InAl<sub>3</sub>N<sub>3</sub>As (P3m1) by SevenNet-l3i5 (machine-learned potential) (remark: doubtful: it relaxed to a cell whose proportions differ from the given one's by over 8%) -> volume 14.2 Å^3/atom